Calculated properties

| Crystal | Space group | Functional | Energy separation between the two highest valence bands [eV] |
|---|---|---|---|
| NaLiNH | Pnma, No. 62 | r2SCAN meta-GGA | 0.00 |